GAM run on PtAuCuIn in F222, No. 22 finished: density of electronic states g(E) within roughly 0.4 eV on either side of the Fermi level = 0.357 states/eV per atom